CoRhSi4 in P4/mmm by HSE06 (remark: doubtful: it includes the strain energy of another functional's geometry) -> E_mix (ref. CoSi2 and RhSi2, both Fm-3m) -15.88 meV per atom